Calculated properties

When monoclinic Zn4Mg2S2TeSe3 (C2) is calculated with DFT (PBEsol), the electron band mass is 0.14 m0.